Simulation summary

According to HSE06 on r2SCAN geometries, an In atom (bonded to 6 O; 3.75 Å from the defect) at an O vacancy (charge 0; the missing O was bonded to 3 In and 2 Zn; nearest metals In at 1.5 Å, In at 2.3 Å, In at 2.4 Å, Zn at 2.4 Å and Zn at 2.5 Å) in amorphous multicomponent oxide with In, Ga and Zn cations in a mole ratio of 4:1:1 (remark: such values missed their lab check, which had only other elements; a learned potential made the glass) has a quadrupole coupling C_Q of ¹¹⁵In of 144 MHz.